First-principles data

crystal & symmetry & case & method & calculated band gap [eV] \\
\hline
HfSSe & No. 156 & -1.5% uniaxial strain along [0001] & HSE06@PBE & 1.37 \\